Simulation summary

Q: What does HSE06 (partly with r2SCAN force constants) + T-matrix and Boltzmann transport give for interstitial V in diamond cubic Si (Fd-3m) (charge +2, 3 unpaired electrons, no free-carrier scattering) (remark: the same calculation in r2SCAN missed its lab check on dopants that give free carriers; leaves out scattering by the defect's spin or reorientation)?
A: The defect concentration for a 10% reduction in lattice thermal conductivity at 300 K is 1.1e+19 per cm³ and the defect concentration for a 50% reduction in lattice thermal conductivity at 300 K is 1.6e+20 per cm³.